DFT results

Within r²SCAN on HSE06 geometries, an As-on-Si substitution in beta-silicon nitride (q = 0, S = 1/2, approximate Cs symmetry) (remark: this charge is never the stable one) is found to have a total spin-up minus spin-down population of the As atoms of 0.30 electrons, a total spin-up minus spin-down population of the N atoms of 0.61 electrons and a total spin-up minus spin-down population of the Si atoms of 0.09 electrons. Within hybrid DFT (HSE06), the As self-interstitial in gallium arsenide (q = 0, S = 1/2, approximate Cs symmetry) is found to have a total spin-up minus spin-down population of the As atoms of 0.85 electrons and a total spin-up minus spin-down population of the Ga atoms of 0.15 electrons. Within DD-PBE0 on HSE06 geometries, a pair made of an As-on-Si substitution and a N-on-O substitution in α-quartz silica (space group P3_221) (defect charge +1, electron spin 1/2, point symmetry ~C1) is found to have a total spin-up minus spin-down population of the As atoms of 0.00 electrons, a total spin-up minus spin-down population of the N atoms of 0.91 electrons, a total spin-up minus spin-down population of the O atoms of 0.08 electrons and a total spin-up minus spin-down population of the Si atoms of 0.00 electrons.